{"compound": "CsNaSn2Sb2", "space_group": "No. 164", "method": "GGA-PBEsol", "remark": "doubtful", "lowest zone-centre optic mode frequency (negative when imaginary) [cm-1]": -34.82}
{"compound": "Ni4GeSi", "space_group": "No. 123", "method": "MACE-MPA-0 (machine-learned potential)", "remark": "doubtful: it relaxed to a cell whose proportions differ from the given one's by over 8%", "average volume per atom [Å3/atom]": 13}
{"compound": "Co2FeAl", "space_group": "No. 225", "system": "uniaxial [111] strain of +0.75%", "method": "r²SCAN", "net magnetic moment μ [μB/atom]": 1.3, "measured": "unstrained Co2FeAl (L2_1, Fm-3m): saturation moment per atom 1.32 μB (4 K)"}
{"compound": "ZnHgS2", "space_group": "Pmn21", "system": "+0.75% biaxial strain in the (001) plane", "method": "Stillinger-Weber (force field)", "remark": "without LO-TO splitting", "maximum zone-center phonon frequency (no LO-TO splitting) [cm-1]": 535}
{"compound": "InSiTe3", "space_group": "No. 162", "system": "(0001)-plane biaxial strain: +2.4%", "method": "MACE-MPA-0+D3(BJ) (machine-learned potential)", "lowest zone-centre optic mode frequency (negative when imaginary) [cm-1]": 30.91}
{"compound": "Co3PtN", "space_group": "No. 221", "system": "(001)-plane biaxial strain: -1%", "method": "vdW-DF-cx", "DOS within ~0.2 eV of EF [states/eV per atom]": 1.098, "spin polarization near EF [%]": -62.07, "maximum local spin moment [Bohr magnetons]": 1.511}
{"compound": "SnS2", "space_group": "No. 227", "system": "sheared by +3.6% between the [001] and [110] axes", "method": "r²SCAN", "energy relative to the unstrained structure [meV per atom]": 3.695, "shearing stress [GPa]": 1.389}
{"compound": "SrCu2O4", "space_group": "No. 53", "system": "at the lattice parameters of CaCu2O4", "method": "DD-r2SCANH", "theoretical Eg^dir [eV]": 2.608}